Calculated properties

aminated (001) surface of monoclinic HfO2 with bridging NH2 and OH densities of 3.8 and 3.8 nm⁻², respectively, reaction O-H* + Hf(NMe2)4 → O-Hf(NMe2)3* + HNMe2 (Hf(NMe2)4 = tetrakis(dimethylamido)hafnium), A = 1.06 nm² per cell by r2SCAN+rVV10 (remark: crowded by its periodic images; the slab has a lower form) → Bader charge of the reacting H atom at the transition state 0.56 e, Bader charge of the reacting Hf atom at the transition state 2.50 e, Bader charge of the reacting N atom at the transition state -1.22 e